We ran harmonic transition-state theory on optB88-vdW//rev-vdW-DF2 on the surface reaction SiH3Cl* → SiH3* + Cl* on silicon-terminated NbSi2(10-12) precovered with 3.9 N(CH3)2/nm² (lateral cell area: 1.53 nm²) (remark: the same calculation in rev-vdW-DF2 missed its lab check on clean surfaces' barriers; the surface itself rearranges; the layer rearranges into a higher form than its reference, and a lower one may exist; only an estimate, as no saddle converged) and found that its log10 of the reverse reaction rate per site in s⁻¹ at unit coverages and 300 °C is 3.3.
When the reaction Co(EtCp)* + O* → Co(cyclo[C(CHCH3)CHCHCHCH])* + OH* on Co(0001) is calculated with harmonic transition-state theory on r2SCAN+rVV10//rev-vdW-DF2 (remark: the same calculation in rev-vdW-DF2 missed its lab check on barriers; an adsorbate's ring lies on the surface, and has nearly left its metal), the log10 of the reverse reaction rate per site in s⁻¹ at unit coverages and 300 °C is 8.4.
When the surface reaction SiI3CH3(ads) → SiI2CH3(ads) + I(ads) on ScSi(010) with mixed Sc/Si termination (c < a < b) is calculated with harmonic transition-state theory on rev-vdW-DF2 (remark: this method missed its lab check on barriers; it probably has a faster way to split; an earlier saddle may be higher; a reactant or product has no intact minimum), the log10 of the reverse reaction rate per site in s⁻¹ at unit coverages and 300 °C is -2.1.
We ran harmonic transition-state theory on rev-vdW-DF2 on the SiH3N(CH3)2* → N(CH3)2* + SiH3* step on a mixed Ru/Si-terminated CsCl-type RuSi(110) slab carrying 14.4 extra Si atoms per nm² (lateral cell area: 0.97 nm²) (remark: this method missed its lab check on clean surfaces' barriers; the surface itself rearranges) and found that its log10 of the reverse reaction rate per site in s⁻¹ at unit coverages and 300 °C is 2.8.
We ran harmonic transition-state theory on RPBE//rev-vdW-DF2 on SiF3CH3* → CH3* + SiF3* on the Mo/Si-terminated tetragonal MoSi2(110) surface (remark: DFT didn't follow the whole path) and found that its log10 of the reverse reaction rate per site in s⁻¹ at unit coverages and 300 °C is 1.4 and its log₁₀ of the surface reaction probability per collision from the gas phase at 300 °C is -17.1.
We ran harmonic transition-state theory on optB88-vdW//rev-vdW-DF2 on the reaction Cu(CH3N(CH3)CH2C(CH3)O)(dmap)* → Cu(dmap)* + CH3N(CH3)CH2C(CH3)O* on Al/Cu-terminated θ-CuAl2(101) (dmap: 1-dimethylamino-2-propoxide) (remark: the same calculation in rev-vdW-DF2 missed its lab check on barriers) and found that its log10 of the reverse reaction rate per site in s⁻¹ at unit coverages and 300 °C is -0.6.
When Pt(CH3)(CO)2* → Pt(CH3)(CO)* + CO* on Pt(111) is calculated with harmonic transition-state theory on r2SCAN+rVV10//rev-vdW-DF2 (remark: the same calculation in rev-vdW-DF2 missed its lab check on barriers), the log10 of the reverse reaction rate per site in s⁻¹ at unit coverages and 300 °C is 8.4.
When the surface step Si3H8* → SiH3SiH2* + SiH3* on Si-terminated tetragonal WSi2(112) with a preadsorbed Si coverage of 14.5 nm⁻² (lateral cell area: 1.24 nm²) is calculated with harmonic transition-state theory on RPBE//rev-vdW-DF2 (remark: an adsorbed state may be short-lived; the surface itself rearranges; the layer rearranges into a lower form than its reference; the search may have missed a lower arrangement of the layer), the log10 of the reverse reaction rate per site in s⁻¹ at unit coverages and 300 °C is -10.6.
When the reaction N2O* → N2* + O* on Ir(111) precovered with 1.9 hfac per nm² (1.61 nm² cell, hfac: hexafluoroacetylacetonate) is calculated with harmonic transition-state theory on RPBE//rev-vdW-DF2, the log10 of the reverse reaction rate per site in s⁻¹ at unit coverages and 300 °C is -8.6 and the log10 of the reactive sticking probability at 300 °C, assuming no blocking by the layer is -11.9.
We ran harmonic transition-state theory on rev-vdW-DF2 on Al(C2H5)3Cl* + RuCl(CO)3* -> Al(C2H5)2Cl* + Ru(C2H5)Cl(CO)3* on Al/Ru-terminated RuAl (110) (remark: this method missed its lab check on barriers; a ligand is bound by another atom than usual; a lower path, on which other bonds change too, may exist; the barrier may be far too high, as the path may not begin at the reactant's lowest pose; only an estimate, as no saddle converged) and found that its log10 of the reverse reaction rate per site in s⁻¹ at unit coverages and 300 °C is -14.1.
When the reaction Ru(EtCp)(dmpd)* → Ru(cyclo[C(CH2CH3)CCHCHCH])(dmpd)* + H* on Ru(10-15) (dmpd: 2,4-dimethylpentadienyl) is calculated with harmonic transition-state theory on r2SCAN+rVV10//rev-vdW-DF2 (remark: the same calculation in rev-vdW-DF2 missed its lab check on barriers; an adsorbate's ring lies on the surface, and has nearly left its metal; the barrier may be far too high, as the path may not begin at the reactant's lowest pose; no saddle, as the path falls straight to the products), the log10 of the reverse reaction rate per site in s⁻¹ at unit coverages and 300 °C is -5.7.
When the reaction TiCp2* + H* → Ti(Cp)* + CpH* on Si-terminated C49-TiSi2(021) (axes a < c < b) is calculated with harmonic transition-state theory on RPBE//rev-vdW-DF2 (remark: the saddle is only one stage's, and another may be higher; DFT didn't follow the whole path), the log10 of the reverse reaction rate per site in s⁻¹ at unit coverages and 300 °C is -1.5.